Simulation summary

| Compound | System | Method | Remark | Shortest distance from the molecule's Hf to an inhibitor's S [Å] | Height of the precursor's Hf above the undisturbed layer's top heavy atom [Å] | Net Bader charge of the adsorbed molecule [e] |
|---|---|---|---|---|---|---|
| a-InGaZnO4 (6.9 OH/nm²) | HfCl4 adsorbed on a full inhibitor layer of butanethiol (bound by BuSH + OH* → C4H9S* + H2O; 5.2 per nm²), in-plane cell area 1.16 nm² | r²SCAN+rVV10 | one patch of a glass that a learned potential made; the slab has a lower form | 2.59 | -2.2 | -0.16 |